According to r2SCAN shifted to the HSE06 gap with spin–orbit coupling, Bi2B8O15 in P-1 has a refractive index at long wavelengths of 1.73, an electronic permittivity of 3.00, a refractive index at 589 nm of 1.76, a birefringence at long wavelengths of 0.104, a birefringence at 589 nm of 0.111 and a Abbe number of 38.
According to r2SCAN+rVV10 shifted to the HSE06 gap, SrSn3Br8 in R-3m has a refractive index at 589 nm (across c) of 2.31 and a refractive index at 589 nm (along c) of 2.22.
At the DFT (r2SCAN) level, Sr2MnRh4Ge3 in P-4m2 shows a log moment slope with log volume of 0.29 and a hydrostatic bulk modulus of 114 GPa.
According to DFT (r2SCAN), Mg5Pd4Cu in P4/mmm has a plasma frequency of 6.63 eV, a rms Fermi velocity of 8.60 ×10⁵ m/s, a resistivity times mean free path of 10.2 ×10⁻¹⁶ Ω m², a lowest plasma frequency of 6.58 eV, a highest plasma frequency of 6.65 eV and a resistivity times mean free path along best axis of 9.60 ×10⁻¹⁶ Ω m².
According to DFT (r2SCAN), YScMg2 in P4/mmm has an interband ε2 (3 eV) of 7.6 and an interband ε2 (5 eV) of 6.7.
At the DFT (r2SCAN) level, CoZnIn in Pmmm shows a reflectance (450 nm) of 50 %, a reflectance (550 nm) of 55 %, a reflectance (633 nm) of 56 % and a reflectance (650 nm) of 57 %.
At the DFT (r2SCAN) level, HfNbAg in P4/nmm shows a mean Bader basin volume (Hf) of 16.7 Å³, a mean Bader basin volume (Nb) of 19.7 Å³ and a mean Bader basin volume (Ag) of 20.1 Å³.
At the DFT (r2SCAN) level, Ag8InGa2 in C2/m shows an elastic constant (C46) of -3.8 GPa.
At the r2SCAN shifted to the HSE06 gap level, ThCdAsN in R-3m shows a refractive index at 589 nm (across c) of 3.55 and a refractive index at 589 nm (along c) of 3.90.
At the DFT (r2SCAN) level, YRu6P4 in P-6m2 shows a nearest neighbours (Ru–P) of 2.33 Å and a nearest neighbours (Y–P) of 2.93 Å.
According to r2SCAN+U, La6PuO12 in R-3 has a site moments (Pu) of 2.18 μB.
At the r2SCAN+U+rVV10 shifted to the HSE06 gap level, Ni3Si2O5(OH)4 in P31m shows a refractive index at long wavelengths of 1.67, an electronic permittivity of 2.78, a refractive index at 589 nm of 1.68, a birefringence at long wavelengths of 0.014, a birefringence at 589 nm of 0.013 and a Abbe number of 58.
At the DFT (r2SCAN) level, Pt3AgZn4 in Pmmm shows a width of hyperbolic range of 0.00 eV and a mean interband ε2 from 800 to 2500 nm of 24.
At the DFT (r2SCAN) level, Mn2CoPt in P4/mmm shows a nearest neighbours (Mn–Co) of 2.51 Å and a nearest neighbours (Mn–Pt) of 2.67 Å.
According to DFT (r2SCAN), PtAg2Au4 in C2/m has an electrons per atom (filled shells, Pt 5d) of 9.2, a band centre from the Fermi level (filled shells, Pt 5d) of -2.46 eV, an electrons per atom (filled shells, Ag 4d) of 9.9, a band centre from the Fermi level (filled shells, Ag 4d) of -4.46 eV, an electrons per atom (filled shells, Au 5d) of 9.8 and a band centre from the Fermi level (filled shells, Au 5d) of -4.19 eV.
According to DFT (r2SCAN), Y3Pd4In4 in Immm has a states at the Fermi level of 0.58 per eV per atom.